ZrO₂ (polar orthorhombic, No. 29) doped with V on 6.25% of cation sites and N on 3.12% of anion sites, σ = 0, single SQS configuration, Zr₃₀V₂O₆₂N₂
functional: LDA
mean static permittivity (at fixed strain): 27.5
static permittivity along the long axis a (at fixed strain): 23.0
static permittivity along b (at fixed strain): 29.0
static permittivity along the polar axis c (at fixed strain): 30.5

rocksalt MgO with 1 Li_Mg and 1 F_O per 16 f.u., lowest-energy configuration found, zero stress, SG I4mm, pseudocubic a ≤ b ≤ c, single-domain, 0 K, strain held fixed
functional: LDA
remark: the same calculation in r2SCAN+rVV10 missed its lab check; r2SCAN+rVV10 misses the rise in permittivity seen in real (Be,Mg)O films
mean static permittivity: 9.57
static permittivity along a: 9.20
static permittivity along b: 9.76
static permittivity along c: 9.76

Sc-substituted perovskite BaTiO₃ (1 Sc_Ti + 1 H_i per 8 f.u.), lowest-energy configuration found, zero stress, space group P1, pseudocubic axes a ≤ b ≤ c, single-domain response at 0 K and constant strain
functional: PBEsol
remark: the same calculation in r2SCAN+rVV10 missed its lab check; functionals disagree over twofold along one direction; the cell is polar, so this may be a frozen ferroelectric's response
mean static permittivity: 52.0
static permittivity along a: 76.8
static permittivity along b: 47.2
static permittivity along c: 32.2

polar orthorhombic (Pca21) HfO₂ with Mg on 6.25% of the cation sites and Nb on 12.5% of the cation sites, σ = 0, single SQS configuration, Hf₂₆Nb₄Mg₂O₆₄
functional: PBEsol
mean static permittivity (at fixed strain): 24.5
static permittivity along the long axis a (at fixed strain): 21.9
static permittivity along b (at fixed strain): 26.9
static permittivity along the polar axis c (at fixed strain): 24.9

polar orthorhombic (Pca21) HfO₂ with Ho on 18.8% of the cation sites and compensating vacancies on 4.69% of the O sites, σ = 0, single SQS configuration, Hf₂₆Ho₆O₆₁
functional: r²SCAN
remark: the polar phase is strongly distorted
mean static permittivity (at fixed strain): 24.8
static permittivity along the long axis a (at fixed strain): 21.1
static permittivity along b (at fixed strain): 24.3
static permittivity along the polar axis c (at fixed strain): 28.9

polar orthorhombic (Pca21) HfO₂ with Mg on 3.12% of the cation sites and W on 3.12% of the cation sites, σ = 0, single SQS configuration, Hf₃₀MgWO₆₄
functional: PBEsol
mean static permittivity (at fixed strain): 23.0
static permittivity along the long axis a (at fixed strain): 20.6
static permittivity along b (at fixed strain): 25.2
static permittivity along the polar axis c (at fixed strain): 23.3

Y,H-codoped monoclinic ZrO₂ (P21/c) with Y on 6.25% of cation sites and H on 3.12% of anion sites, σ = 0, single SQS configuration, Zr₃₀Y₂O₆₂H₂
functional: PBEsol
mean static permittivity (at fixed strain): 19.9
lowest principal static permittivity (at fixed strain): 16.6
middle principal static permittivity (at fixed strain): 20.8
highest principal static permittivity (at fixed strain): 22.4

aluminum-doped tetragonal Hf₀.₂₅Zr₀.₇₅O₂ (space group P42/nmc) with Al on 6.25% of its cation sites and compensating vacancies on 1.56% of its O sites, σ = 0, single SQS configuration, Zr₂₃Hf₇Al₂O₆₃
functional: r²SCAN
remark: the same calculation in r2SCAN+rVV10 missed its lab check; the cell is held, and may deform if free
mean static permittivity (at fixed strain): 52.2
lowest principal static permittivity (at fixed strain): 18.8
middle principal static permittivity (at fixed strain): 50.9
highest principal static permittivity (at fixed strain): 86.8

(Nd, Al) co-substituted perovskite SrTiO₃ (2 Nd on Sr sites and 2 Al on Ti sites per 8 formula units), one quasi-random cell, stress-free, space group Amm2, pseudocubic axes a ≤ b ≤ c, single domain at 0 K and fixed strain
functional: LDA
remark: the same calculation in r2SCAN+rVV10 missed its lab check; functionals disagree on whether it's polar; the cell is polar, so this may be a frozen ferroelectric's response; omits the quantum motion that keeps real SrTiO3 non-polar
mean static permittivity: 155
static permittivity along a: 267
static permittivity along b: 98.7
static permittivity along c: 98.7

(Si, Sn) co-doped monoclinic HfO₂ (P21/c) with 6.25% Si and 6.25% Sn on the cation sites, σ = 0, single SQS configuration, Hf₂₈Si₂Sn₂O₆₄
functional: HSE06
mean static permittivity (at fixed strain): 17.2
lowest principal static permittivity (at fixed strain): 14.4
middle principal static permittivity (at fixed strain): 17.2
highest principal static permittivity (at fixed strain): 19.9

tetragonal Hf₀.₅Zr₀.₅O₂:Mg,Ta (P42/nmc, 3.12% Mg and 6.25% Ta relative to all cations), σ = 0, single SQS configuration, Zr₁₅Hf₁₄Ta₂MgO₆₄
functional: r²SCAN+rVV10
remark: this method missed its lab check; the tetragonal cell is distorted, and is tetragonal only on average; functionals disagree widely; the atoms moved further after the cell was relaxed, which leaves some stress
mean static permittivity (at fixed strain): 45.6
lowest principal static permittivity (at fixed strain): 18.9
middle principal static permittivity (at fixed strain): 47.8
highest principal static permittivity (at fixed strain): 70.1

Mg-doped polar orthorhombic (Pca2_1) ZrO₂ with Mg on 3.12% of cation sites, compensating vacancies on 1.56% and uncompensated vacancies on 3.12% of the O sites, σ = 0, single SQS configuration, Zr₃₁MgO₆₁
functional: r²SCAN
remark: not checked against measurements
mean static permittivity (at fixed strain): 27.4
mean optical permittivity: 5.34
static permittivity along the long axis a (at fixed strain): 22.3
static permittivity along b (at fixed strain): 28.7
static permittivity along the polar axis c (at fixed strain): 31.1